Q: What does BLYP give for Au$_7$Ag$_2$In$_2$ (110) (No. 12) (6.2 Å thick film) (remark: doubtful: the cells may differ in a second way, such as a distortion that only some of them made, so their differences needn't come from the stated change)?
A: The work function Φ is 4.22 eV.

Q: What does DFT-PBEsol give for CaSb (10$\bar{1}$0) (No. 194) (12.3 Å thick film) (remark: doubtful)?
A: The work function Φ is 3.07 eV.